Calculated properties

B3LYP-D4/C-PCM gives the first transition state in the aqueous cleavage of the Mo-O bond of MoO2(OH)-OMoO2OH (a cluster model of MoO3) by two HF (3 further explicit waters, etchant at 1 mol/L, its parts already together, a path on which the metal first binds the new group; at this point: Mo-F forms) an abs(ν_imag) of 85 1/cm.
HISS gives B on the Be site (B_Be) in bromellite (BeO) (spin-polarized, total moment 1 μB at charge state -2 and 0 μB at charge state -3, not the lowest-energy structure but a metastable one at charge state -3) (remark: it has rearranged away from the named sites; one charge is never the lowest (negative U); such values missed their lab check) a Franck–Condon shift dFC in charge state -2, from the geometry of charge state -3 of 2.19 eV, a Huang–Rhys factor S for relaxation in charge state -2 from the geometry of charge state -3 of 32, a ħΩ (charge -2, -2/-3 configuration coordinate) of 62 meV, a Franck–Condon shift dFC in charge state -3, from the geometry of charge state -2 of 1.99 eV, a Huang–Rhys factor S for relaxation in charge state -3 from the geometry of charge state -2 of 28 and a ħΩ (charge -3, -2/-3 configuration coordinate) of 64 meV.
r²SCAN gives Sn on the N site (Sn_N) in hexagonal TaN (P-6m2) (chemical potentials bounded by the elemental phases or spontaneous vacancy formation, competing compounds not considered) (remark: not checked against measurements; may not be converged with the cell's size) a heat of solution of bulk tin at the Ta-rich limit of 9.86 eV and a heat of solution of bulk tin at the N-rich limit of 12.51 eV.
a mean-field microkinetic model on rev-vdW-DF2 (worse than guessing on published processes) predicts that thermal ALD of RuAl on Al/Ru-terminated RuAl(110) from [RuCl2(CO)3]2, then Al(CH3)3 (doses: 10 Pa for 2 s then 100 Pa for 10 s, with 5 s purges) (remark: this model missed its lab check; growth from the precursor alone may be false; the model has no sink for the precursor's carbon, so any that stays limits growth; saturation is unsure, as dense layers rebuild the surface; no growth of RuAl, with solid C favoured; that may be false, as this functional puts deposition too far uphill) has a net Al growth per cycle at 400 °C of 0.00 atoms/nm² and a net Ru growth per cycle at 400 °C of 0.00 atoms/nm².